First-principles data

* tin(II) fluoride (P42/mnm): r2SCAN (remark: doubtful: it includes the strain energy of another functional's geometry) ΔE relative to P41212 163.7 meV per atom